| Crystal | Symmetry | Theory | Result |
|---|---|---|---|
| Nb-Ru-In compound NbRu₆In₅ | Cmmm | DFT (r2SCAN) | minimum Nb–Ru interatomic distance 2.72 Å; minimum Ru–In interatomic distance 2.74 Å |
| strontium cobalt palladium oxide Sr₂CoPdO₆ | P1̄ | r2SCAN+U | minimum Co–O interatomic distance 1.87 Å; minimum Pd–O interatomic distance 1.98 Å; minimum Sr–O interatomic distance 2.49 Å |
| Ca-Rh-Cu compound Ca₆RhCu₂ | P2₁/c | DFT (r2SCAN) | minimum Ca–Rh interatomic distance 2.72 Å; minimum Ca–Cu interatomic distance 2.95 Å |
| Sr₃Te₄O₁₁ | P1̄ | DFT (r2SCAN) | minimum Te–O interatomic distance 1.85 Å; minimum Sr–O interatomic distance 2.44 Å |
| Ta-Fe-Ir compound TaFeIr₂ | P4/mmm | DFT (r2SCAN) | minimum Fe–Ir interatomic distance 2.70 Å; minimum Ta–Ir interatomic distance 2.70 Å |
| Ca-Au-Zn compound Ca₂AuZn | P2₁/m | DFT (r2SCAN) | minimum Au–Zn interatomic distance 2.66 Å; minimum Ca–Au interatomic distance 3.12 Å; minimum Ca–Zn interatomic distance 3.12 Å |
| lithium holmium bismuth sulfide Li₂HoBiS₄ | P2/m | DFT (r2SCAN) | minimum Li–S interatomic distance 2.70 Å; minimum Ho–S interatomic distance 2.73 Å; minimum Bi–S interatomic distance 2.80 Å |
| Ti-Cu-Al compound TiCu₂Al₃ | Cmmm | DFT (r2SCAN) | Cu–Cu nearest-neighbor distance 2.57 Å; minimum Cu–Al interatomic distance 2.60 Å; minimum Ti–Al interatomic distance 2.70 Å |